Task: estimate the r2SCAN+rVV10 result for the reaction Si3H8(g) → SiH(SiH3)2* + H* (dissociative adsorption; SiH(SiH3)2 goes to the Si adatom and H to the Si rest atom) at an adatom and the nearest rest atom (bare Si and bare Si) on bare Si(111) 2×2 surface with Si adatoms (1.54 nm² cell) (remark: this method missed its lab check on barriers).
Answer: reaction barrier with respect to the adsorbed initial state 0.56 eV, relative energy of the TS (separated reactants = 0) 0.14 eV, Ea (reverse) 2.33 eV and overall Ea (max. rise from any state to a later state) 0.56 eV

Task: estimate the HSE06-D3(BJ)//r2SCAN+rVV10 with a ωB97M-V cluster correction result for the etch step (*Ge)GeHF2 → *GeF + GeHF(g) (GeHF leaving) on Ge(111) with a monolayer of H (one on each outermost Ge atom) (1.25 nm² cell) (remark: r2SCAN+rVV10 missed its lab check on barriers; the products lie above the transition state; the saddle covers only part of the step).
Answer: Ea 1.44 eV and overall barrier height (greatest energy of any state above any preceding one, desorption steps included) 1.83 eV